Crystal & Theory & Separation work [J m⁻²] & Closest atomic contact across the interface [angstrom] & Interface dipole barrier [eV] \\
\hline
half-Heusler YPtSb(110) with an orthorhombic MoO₃(100) overlayer & r²SCAN+rVV10 & 1.29 & 2.03 & 2.62 \\
trigonal CaZn₂P₂(101̄1) with a tetragonal SnO₂(100) overlayer & r²SCAN+rVV10 & 0.77 & 2.10 & 1.74 \\